Computed values

compound; symmetry; system; functional; remark; result
Na2HgSe2; I4/mmm; (110) facet, 9.0 Å film; hybrid DFT (HSE06); -; EA 3.28 eV
MnIr2Ni6; P-1; (001) facet, 5.4 Å film; DFT (PBEsol); not the ground state; net magnetization 0.46 μ_B/atom